First-principles data

| Crystal | Space group | System | Functional | Specific surface energy [J m⁻²] |
|---|---|---|---|---|
| Co-Al compound Co7Al12 | #2 | (100) facet, Co-terminated, with 2 Al beneath | DFT (r2SCAN) | 1.86 |